First-principles data

With diffusion Monte Carlo on cohesion (with LDA's fixed nodes, against r2SCAN), we obtain for zinc-blende beryllium sulfide (#216) a correction by diffusion Monte Carlo to the cohesive energy of -0.20 eV per atom.
With diffusion Monte Carlo on cohesion (with LDA's fixed nodes, against r2SCAN+rVV10), we obtain for ZrSiTe4 (Cmc21) a correction by diffusion Monte Carlo to the cohesive energy of -0.07 eV per atom.
With diffusion Monte Carlo on cohesion (with LDA's fixed nodes, against r2SCAN), we obtain for chalcopyrite-type BeSiP$_{2}$ a correction by diffusion Monte Carlo to the cohesive energy of -0.12 eV per atom.
With diffusion Monte Carlo on cohesion (with LDA's fixed nodes, against r2SCAN+rVV10), we obtain for ordered MgTe$_{0.8}$S$_{0.2}$ (#119) a correction by diffusion Monte Carlo to the cohesive energy of -0.08 eV per atom.
Calculations on PON (I212121) with diffusion Monte Carlo on cohesion (with LDA's fixed nodes, against r2SCAN+rVV10) yield a correction by diffusion Monte Carlo to the cohesive energy of -0.15 eV per atom.
Calculations on α-magnesium sulfate with diffusion Monte Carlo on cohesion (with LDA's fixed nodes, against r2SCAN+rVV10) yield a correction by diffusion Monte Carlo to the cohesive energy of -0.15 eV per atom.
With diffusion Monte Carlo on cohesion (with LDA's fixed nodes, against r2SCAN), we obtain for Al$_{2}$CO (aluminum monoxycarbide) (#166) a correction by diffusion Monte Carlo to the cohesive energy of 0.01 eV per atom.
Calculations on α-quartz SiO2 (P3121) with diffusion Monte Carlo on cohesion (with LDA's fixed nodes, against r2SCAN) yield a correction by diffusion Monte Carlo to the cohesive energy of 0.03 eV per atom.
Calculations on KCaAsO4·8H2O (Amm2) with diffusion Monte Carlo on cohesion (with LDA's fixed nodes, against r2SCAN+rVV10) yield a correction by diffusion Monte Carlo to the cohesive energy of -0.05 eV per atom.
With diffusion Monte Carlo on cohesion (with LDA's fixed nodes, against r2SCAN), we obtain for NaIO$_{3}$ (sodium iodate) (#161) a correction by diffusion Monte Carlo to the cohesive energy of -0.13 eV per atom.
Calculations on SiOF$_{2}$ (#40) with diffusion Monte Carlo on cohesion (with LDA's fixed nodes, against r2SCAN) yield a correction by diffusion Monte Carlo to the cohesive energy of 0.07 eV per atom.
With diffusion Monte Carlo on cohesion (with LDA's fixed nodes, against r2SCAN), we obtain for Si3B22C4 (P1) a correction by diffusion Monte Carlo to the cohesive energy of -0.14 eV per atom.
With diffusion Monte Carlo on cohesion (with LDA's fixed nodes, against r2SCAN), we obtain for Ba$_{2}$Mg(NH$_{2}$)$_{6}$ (#148) a correction by diffusion Monte Carlo to the cohesive energy of -0.01 eV per atom.
Calculations on SrI2 (Pbca) with diffusion Monte Carlo on cohesion (with LDA's fixed nodes, against r2SCAN) yield a correction by diffusion Monte Carlo to the cohesive energy of 0.10 eV per atom.
With diffusion Monte Carlo on cohesion (with LDA's fixed nodes, against r2SCAN+rVV10), we obtain for C$_{9}$S (#12) a correction by diffusion Monte Carlo to the cohesive energy of -0.09 eV per atom.
Calculations on B$_{2}$O$_{3}$ (boron oxide) (#9) with diffusion Monte Carlo on cohesion (with LDA's fixed nodes, against r2SCAN) yield a correction by diffusion Monte Carlo to the cohesive energy of -0.01 eV per atom.
Calculations on Al(IO$_{3}$)F$_{2}$ (#173) with diffusion Monte Carlo on cohesion (with LDA's fixed nodes, against r2SCAN) yield a correction by diffusion Monte Carlo to the cohesive energy of -0.08 eV per atom.
With diffusion Monte Carlo on cohesion (with LDA's fixed nodes, against r2SCAN), we obtain for CaBe4CN2 (P4/mmm) a correction by diffusion Monte Carlo to the cohesive energy of -0.24 eV per atom.
Calculations on Cs$_{2}$C$_{2}$ (cesium acetylide) (#189) with diffusion Monte Carlo on cohesion (with LDA's fixed nodes, against r2SCAN) yield a correction by diffusion Monte Carlo to the cohesive energy of 0.07 eV per atom.
Calculations on (CO$_{2}$)$_{3}$(Cl$_{2}$) (#167) with diffusion Monte Carlo on cohesion (with LDA's fixed nodes, against r2SCAN) yield a correction by diffusion Monte Carlo to the cohesive energy of -0.09 eV per atom.
With diffusion Monte Carlo on cohesion (with LDA's fixed nodes, against r2SCAN), we obtain for Ca$_{3}$O$_{2}$Br$_{2}$ (#12) a correction by diffusion Monte Carlo to the cohesive energy of -0.09 eV per atom.
Calculations on Li$_{2}$C$_{2}$ (lithium carbide) (#71) with diffusion Monte Carlo on cohesion (with LDA's fixed nodes, against r2SCAN) yield a correction by diffusion Monte Carlo to the cohesive energy of 0.06 eV per atom.
Calculations on BaZrN2 (P4/nmm) with diffusion Monte Carlo on cohesion (with LDA's fixed nodes, against r2SCAN) yield a correction by diffusion Monte Carlo to the cohesive energy of 0.09 eV per atom.
With diffusion Monte Carlo on cohesion (with LDA's fixed nodes, against r2SCAN+rVV10), we obtain for 1T-zirconium disulfide (#164) a correction by diffusion Monte Carlo to the cohesive energy of -0.16 eV per atom.